DFT results

[HSE] Ti5Ge2Bi [#69], Ge-site Zn, 1/8 substitution: ΔE_sub = 1.9 eV
[HSE] Ag2FeSnSe4 (silver iron tin selenide) [#31] (remark: not the ground state): max. atomic spin moment ms = 3.459 μB
[r2SCAN+rVV10] Zr4N (zirconium nitride) [#221], N-site S, 1/8 substitution: density of states within about 0.4 eV of the Fermi energy = 0.781 states/eV per atom
[LDA] (1 0 0)-oriented intermetallic V2In surface [#139], d_slab = 4.7 Å: electron work function = 3.9 eV
[r²SCAN] CsTl2NbTe4 (cesium thallium niobium telluride) [#121]: calculated minimum direct energy gap = 1.828 eV
[r²SCAN] CdSn4Te5 (cadmium tin telluride) [#139], (1 1 0) facet, d_slab = 9.4 Å: E_vac − E_CBM = 4.1 eV
[HSE] intermetallic Zr4Sn [#74], Zr-site Y (11-fold site), dopant: Y, 6.25%: density of states within about 0.4 eV of the Fermi energy = 0.816 states/eV per atom
[r²SCAN] (1 1 0)-oriented intermetallic HfPdNi surface [#107], d_slab = 6.9 Å: electron work function = 4.3 eV
[HSE] CaCu8As4 (calcium copper arsenide) [#87], (1 0 1) facet, d_slab = 10.7 Å: calculated energy band gap = 0.0 eV
[r2SCAN+D3(BJ)] AsP3Te6 [#8]: arithmetic mean of the Voigt and Reuss shear moduli = 17.42 GPa, E_Hill = 42.99 GPa, largest normal-mode wavenumber at the simulation cell's Brillouin-zone center = 284.6 cm⁻¹, mixing energy relative to As2Te3 and P2Te3 in the R-3m structure = -2.084 meV per atom, isotropic Poisson ratio (VRH) = 0.234
[r²SCAN] (1 1 0)-oriented Cu2HgSiSe2Te2 surface [#42], d_slab = 8.9 Å: density of states within about 0.2 eV of the Fermi energy = 0.720 states/eV per atom
[r2SCAN+D3(BJ)] intermetallic AgCu2 [#8], neutral Cu antisite on the Ag site (site 1 of 3), Cu-rich environment, 36 atoms per supercell: defect formation energy = 0.4 eV
[r2SCAN+D3(BJ)] Mo2Re2S5Te2Se [Pm]: formation energy = -0.6 eV per atom
[r2SCAN+D3(BJ)] TiSn3S5Se3 [Pm]: formation energy = -0.7 eV per atom
[HSE] (0 1 0)-oriented MgPb3S3Se surface [#8], d_slab = 6.1 Å: average nearest-neighbor distance = 2.609 angstrom, slab thickness between the outermost nuclei = 4.243 angstrom, minimum distance between any two atoms = 2.333 angstrom
[r²SCAN] delta-Al3Ni2, Ni-site Ga, 1/12 substitution: length of lattice vector a = 4.036 angstrom, c lattice constant = 4.880 angstrom, average distance from the dopant site to its 11 nearest neighbors = 2.622 angstrom, relative change in volume per atom = 1.891 %
[HSEsol] BaSr2Zn [C2/m]: density of states within about 0.4 eV of the Fermi energy = 0.838 states/eV per atom
[vdW-DF-C09] NaSrRhF6 (sodium strontium rhodium fluoride) [#149], neutral F vacancy defect, 27-atom supercell, elemental reference states (remark: doubtful: it includes the strain energy of another functional's geometry): defect formation energy = 4.7 eV
[r2SCAN+SOC] (1 1 0)-oriented intermetallic ZrRhZnIn surface [#216], d_slab = 6.9 Å: electron work function = 4.2 eV
[PET-OMat-S (machine-learned potential)] Ni3Bi2Te2 [C2/m]: arithmetic mean of the Voigt and Reuss shear moduli = 30.22 GPa, E_Hill = 79.85 GPa, isotropic Poisson ratio (VRH) = 0.321, polycrystalline longitudinal sound velocity = 3.470 km/s, shear sound speed (polycrystalline) = 1.780 km/s, elastic Debye temperature θD = 214.7 K
[GAM] Ga7AlN5As3 [#1], N-site P (site 3 of 5), 1/10 substitution: density of states within about 0.4 eV of the Fermi energy = 0.075 states/eV per atom
[r²SCAN] platinum disulfide, Pt-site Fe in a sheet, dopant: Fe, 8.33%: electron work function = 5.9 eV
[r²SCAN] Sn3Ge2 [Cm], neutral Sn vacancy (site 2 of 6), 30-atom cell, Ge-rich: defect formation energy = 2.2 eV
[HSE06+D3(BJ)] bismuth monoiodide [#2], neutral I vacancy defect (site 3 of 4), Bi-rich environment, 32 atoms per supercell (remark: doubtful: it includes the strain energy of another functional's geometry): defect formation energy = 1.6 eV
[LDA] Sc2InHf2N5 (scandium indium hafnium nitride) [#12]: density of states within about 0.4 eV of the Fermi energy = 0.231 states/eV per atom
[r2SCAN+D3(BJ)] Te4AsP3S2 [#8] (remark: doubtful): mixing energy relative to Te2As2S and Te2P2S in the R-3m structure = -18.51 meV per atom
[GGA-PBEsol] Fe2NiAs [I4/mmm], (100) surface, 3.5 Å film: calculated energy band gap = 0.0 eV
[r²SCAN] Sr5Sn3 [Fmmm]: length of lattice vector a = 12.17 angstrom, b = 12.17 angstrom, c lattice constant = 16.44 angstrom
[PET-OMat-S (machine-learned potential)] intermetallic Co2PdNi [#187]: bulk modulus K = 183 GPa
[PET-OMAD-S (machine-learned potential)] ordered In0.5Al0.5Se [#9] (remark: without LO-TO splitting): highest phonon wavenumber at q = 0 (without LO–TO splitting) = 362 cm⁻¹
[GGA-PBEsol] TiFe2Al5 [I4/mmm], (100) surface, 3.9 Å film (remark: doubtful): density of states within about 0.2 eV of the Fermi energy = 0.905 states/eV per atom
[LDA] ordered Mg0.5Hg0.5S [#8] (remark: doubtful: it includes the strain energy of another functional's geometry): formation energy = -0.9 eV per atom